{"formula": "ScHfTaO6", "sg": "P42nm", "case": "neutral point defect V(Ta), 36-atom cell", "xc": "r2SCAN", "mean outward shift of the defect site's first shell of neighbours [Å]": 0.269, "largest shift of a host atom [Å]": 0.853}
{"formula": "TaCoCuAl", "sg": "F-43m", "xc": "r2SCAN", "formation energy [eV/atom]": -0.3}